DFT results

Compound & Space group & System & Functional & Remark & Result \\
\hline
acac(ads) + HCOOH(ads) → Hacac(ads) + HCOO(ads) on Ru(10-11) & - & Hacac: acetylacetone (enol), acac: acetylacetonate & RPBE//rev-vdW-DF2 & the top lies below the separated reactants or products & barrier height from the separately adsorbed reactants -0.03 eV \\
amorphous In-Zn mixed oxide with a molar In-to-Zn ratio of 1:2 & - & O atom (bonded to 2 In and 2 Zn at 2.07 to 2.17 Å), quenched, defect-free, sample ID 1 & DFT (r2SCAN) & such values missed their lab check; a learned potential made the glass & NQCC C_Q for ¹⁷O 1.78 MHz; η (EFG) 0.26 \\
a-HfO2 & - & reaction Hf-O + H2O → Hf-OH + H-O of one molecule with one Hf-O bond, single reaction site chosen for low E_TS and low E_product, 1.92 Å bond, first shell of attacked Hf: 7 O, of leaving O: 2 Hf, θ(Hf–O–Hf) = 113° & PBE0-D3(BJ) on r2SCAN+rVV10 geometries & barely checked against measurements; a learned potential made the glass; other bonds change too; probably about 0.2 eV too low, to judge by coupled cluster on molecules; the search is unsure in glasses with a metal; the attacked bond doesn't fully break & energy of the transition state with respect to the separated reactants (free molecule and glass) -0.99 eV; transition-state energy above the molecule's lowest state beside the bond 0.20 eV \\
ZrCuSiAs & P4/nmm & r²SCAN geometry & LAK & - & resistivity–mean free path product for transport along a, constant-λ approximation 25.0 ×10⁻¹⁶ Ω m²; product of bulk resistivity and electron mean free path for current along c, with constant mean free path 64.9 ×10⁻¹⁶ Ω m²; ρλ (constant λ, from direction-averaged σ) 31.5 ×10⁻¹⁶ Ω m² \\